First-principles data

Calculations on an added Ir atom in a-GeO2 (charge q = 0, average of all cells) with DFT-r2SCAN (remark: a learned potential made the glass) yield a Bader charge of Ir at the migration saddle point of 0.35 e, a total magnetic moment at the transition state of migration of 1 Bohr magnetons, a d_min(Ir–X), X = any atom, migration saddle point of 1.93 Å and a network deformation energy of the glass in the activated state of the diffusion hop of 3.12 eV.
Calculations on vacancy-mediated Ir diffusion in molybdenum phosphide (space group P-6m2) (substituting for Mo, as a complex with a vacant Mo site) with DFT-r2SCAN (remark: a structure wasn't relaxed in its final electronic state) yield a Bader charge on Ir in the most stable configuration of -0.26 e, a magnetic moment of Ir in the lowest-energy state of 0 Bohr magnetons, a defect-induced volume change upon relaxation, lowest-energy state of -3.3 Å3, a nearest iridium-phosphorus separation in the lowest-energy state of 2.48 Å and a nearest iridium-molybdenum separation in the lowest-energy state of 3.13 Å.
With r2SCAN on r2SCAN+rVV10 geometries, we obtain for a surface Ir atom (bonded to 9 Ir, and to Cl of the adsorbate; 0.1 Å above the adsorbate-free surface's top heavy atom; one of 3 alike) beside intact adsorbed GeCl4 on pristine iridium (111) substrate (adsorbed at an areal density of 0.98/nm²) (remark: partly dissociated, with a bond stretched by over 18%; at best metastable, as a reacted form is lower) a ground-state Bader charge of Ir of 0.10 e and a q_Bader(Ir) with the core hole (hole charge included) of -0.06 e.
Calculations on an added Ir atom in a-ZnSnO3 (charge q = +3, average of all cells) with DFT-r2SCAN (remark: a learned potential made the glass; a saddle is unconfirmed) yield a Bader charge of Ir at the migration saddle point of 1.29 e, a total magnetic moment at the transition state of migration of 0.0 Bohr magnetons, a d_min(Ir–X), X = any atom, migration saddle point of 1.83 Å and a network deformation energy of the glass in the activated state of the diffusion hop of 6.65 eV.
With DFT-r2SCAN, we obtain for an extra Ir atom in amorphous Hf2Si2O5N2 (charge +1, mean over cells) (remark: a learned potential made the glass) a Bader charge of Ir at the migration saddle point of 0.43 e, a total magnetic moment at the transition state of migration of 0.0 Bohr magnetons, a d_min(Ir–X), X = any atom, migration saddle point of 1.98 Å and a network deformation energy of the glass in the activated state of the diffusion hop of 2.52 eV.
Calculations on vacancy-mediated Ir diffusion in tungsten carbide (space group P-6m2) (substituting for W, as a complex with a vacant W site) with DFT-r2SCAN yield a Bader charge on Ir in the most stable configuration of 0.32 e, a magnetic moment of Ir in the lowest-energy state of 0 Bohr magnetons, a defect-induced volume change upon relaxation, lowest-energy state of -3.3 Å3 and a nearest iridium-carbon separation in the lowest-energy state of 2.20 Å.
With DFT-r2SCAN, we obtain for an extra Ir atom in amorphous Si4O5N2 (charge 0, mean over cells) (remark: a learned potential made the glass) a Bader charge of Ir at the migration saddle point of -0.12 e, a total magnetic moment at the transition state of migration of 1 Bohr magnetons, a d_min(Ir–X), X = any atom, migration saddle point of 2.04 Å and a network deformation energy of the glass in the activated state of the diffusion hop of 2.62 eV.
Calculations on Ir interstitial in hydrogenated amorphous silicon carbonitride (a-SiCN:H, 39 at.% H) (charge q = +1, average of all cells) with DFT-r2SCAN (remark: the glass is a bond-switching model) yield a Bader charge of Ir at the migration saddle point of -0.39 e and a network deformation energy of the glass in the activated state of the diffusion hop of 5.71 eV.
With DFT-r2SCAN, we obtain for an added Ir atom in a-Ta3N5 (charge q = +1, average of all cells) (remark: a learned potential made the glass) a Bader charge of iridium (Ir) at the beginning of the diffusion hop of 0.54 e, an initial-state total magnetic moment for migration of 0.0 Bohr magnetons, a shortest interatomic distance to Ir in the initial state of migration of 2.00 Å and a network deformation energy of the glass in the initial configuration of the diffusion hop of 2.33 eV.
Calculations on an added Ir atom in a-Y2O3 (charge q = +1, average of all cells) with DFT-r2SCAN (remark: a learned potential made the glass) yield a Bader charge of Ir at the migration saddle point of 0.34 e, a total magnetic moment at the transition state of migration of 0.0 Bohr magnetons, a d_min(Ir–X), X = any atom, migration saddle point of 2.07 Å and a network deformation energy of the glass in the activated state of the diffusion hop of 3.17 eV.
Calculations on an interstitial Ir atom in phosphosilicate glass with P/Si ratio 1/8 (q = 0, ensemble mean over amorphous models, lowest-energy site in each) with DFT-r2SCAN (remark: the glass is a bond-switching model) yield a QTAIM charge of Ir of 0.10 e and a net spin magnetization of 1 Bohr magnetons.